First-principles data

HSE06 run on ScGaN2 (space group Pmc21) finished: HSE06 BTE lattice thermal conductivity κ_L in the best-conducting direction at 300 K = 50.46 W/m-K, increase in lattice thermal conductivity on isotopic purification at 300 K (HSE06) = 2.2 %
PBEsol run on Sr7In3N2 (space group Cmmm), (001) surface finished: surface energy γ = 0.60 J/m2
HSE06, on the structure from r2SCAN+U, of the electrons alone, at long wavelengths run on Li3 O10 V5 (space group No. 2) finished: birefringence δ = 0.290, refractive index = 2.136
r2SCAN run on Ti6TaRh5 (space group Immm) finished: modulus of rigidity = 65 GPa, elastic modulus = 175 GPa